Simulation summary

Ti₂Ba₃O₇ (Fmm2), conduction electrons by HSE06+SOC → thermopower S with 1e+18 carriers/cm³ at room temperature -579 μV/K, thermopower S with 1e+19 carriers/cm³ at room temperature -382 μV/K, thermopower S with 1e+20 carriers/cm³ at room temperature -193 μV/K, thermopower S with 1e+21 carriers/cm³ at room temperature -43 μV/K
Rh₂Sr (Fd3̄m), Rh 3d level, reference: rhodium, in space group 225 by r²SCAN → binding energy relative to the Fermi level 306.21 eV, BE shift -0.99 eV, initial-state shift -1.05 eV, core-hole screening contribution to the binding energy shift 0.06 eV
NdRbS₂ (R3̄m) by r²SCAN+rVV10 (remark: 4f levels left out) → calculated energy gap 2.5 eV
VMg₆CaO₈ (P4/mmm) by r²SCAN+U and HSE06 → static dielectric constant κ 12
RhSiTe₃ (R3̄), at 300 K by r²SCAN+rVV10 → percentage ratio of third-order to harmonic forces under classical thermal sampling 16, four-phonon percentage of the total scattering rate of heat-carrying phonons 4, percentage contribution of tunneling to thermal conductivity 0.00
Tm2Mn2O7 (Fd-3m) by r²SCAN+U and HSE06 → highest infrared-active longitudinal optical mode frequency 721 cm-1
Ta₂SrBa₃O₉ (P6₃/mmc), conduction electrons by HSE06+SOC → thermopower S with 1e+18 carriers/cm³ at 600 K -712 μV/K, thermopower S with 1e+19 carriers/cm³ at 600 K -515 μV/K, thermopower S with 1e+20 carriers/cm³ at 600 K -322 μV/K, thermopower S with 1e+21 carriers/cm³ at 600 K -147 μV/K
zinc titanium nitride (Pna2₁) by r²SCAN (remark: signs depend on the cell's orientation) → SHG coefficient d33 -43.0 pm/V, SHG coefficient d32 24.9 pm/V, SHG coefficient d31 22.2 pm/V